DFT results

Crystal; Space group; Method; Result
MgS; Pmmn; r²SCAN; electron band mass 0.32 m_0
Hf3Al4C6; R-3m; r²SCAN; "ω_p 2.64 eV; rms band velocity at the Fermi level 4.79 ×10⁵ m/s; bulk resistivity × electron mean free path 38.6 ×10⁻¹⁶ Ω m²; minimum plasma frequency 0.76 eV; largest principal plasma frequency 3.18 eV; ρ × λ (best axis) 26.9 ×10⁻¹⁶ Ω m²"
AgClCs2F8; #71; r²SCAN; "m_h* along b 20 m_0; m_h* (∥ a) 28 m_0"
LaP2Se6Tl; #14; r²SCAN+rVV10; "nearest-neighbour P–Se distance 2.16 Å; nearest-neighbour La–Se distance 3.10 Å; nearest-neighbour Tl–Se distance 3.29 Å"
Ca8IrPt2; #8; r²SCAN; "ω_p 2.01 eV; rms band velocity at the Fermi level 3.27 ×10⁵ m/s; bulk resistivity × electron mean free path 41.9 ×10⁻¹⁶ Ω m²; minimum plasma frequency 1.76 eV; largest principal plasma frequency 2.33 eV; ρ × λ (best axis) 31.6 ×10⁻¹⁶ Ω m²"
C12H10Cl2HgN2O4; P-1; r²SCAN+rVV10; "ratio of bulk modulus to shear modulus 2.72; speed of sound (longitudinal) 3.23 km/s; transverse sound velocity 1.60 km/s; mean sound speed 1.80 km/s; Debye temperature (Θ_D) 242 K; κ_min 0.73 W/mK"
ErTl3; #221; r²SCAN; "unscreened free-carrier plasma energy ħω_p 6.69 eV; ħω of the lowest plasmon 10.83 eV; plasmonic FOM (−Re ε/Im ε) at 633 nm 1.2; solar energy absorption of an opaque layer 23 %; daylight transmittance of a 10 nm film 24 %; ⟨ε_2^inter⟩ (800–2500 nm) 50"
AgBr6Cs2Rh; #225; r²SCAN+rVV10; "Cs 5p orbital occupancy per atom 6.0; band center ε_5p − E_VBM of occupied Cs states -6.79 eV; Ag 4d orbital occupancy per atom 9.8; band center ε_4d − E_VBM of occupied Ag states -2.91 eV; Rh 4d orbital occupancy per atom 7.8; band center ε_4d − E_VBM of occupied Rh states -1.67 eV"
AsCaRh; #109; r²SCAN; "absorption cross section per unit volume of a small sphere in water from 400 to 700 nm 23 μm²/μm³; absorption cross section per unit volume of a small sphere in water from 700 to 1350 nm 7.6 μm²/μm³"
In2Pd8Pt; #12; r²SCAN; "avg. Bader vol. (Pd) 15.8 Å^3; avg. Bader vol. (Pt) 17.6 Å^3; avg. Bader vol. (In) 14.6 Å^3"
Se6Sn3Te; #11; r²SCAN+rVV10; electronic density of states N(E_F) with SO coupling 0.01 per eV per atom
CaGaIn3; #12; r²SCAN; "avg. Bader vol. (Ca) 15.5 Å^3; avg. Bader vol. (In) 28.5 Å^3; avg. Bader vol. (Ga) 24.1 Å^3"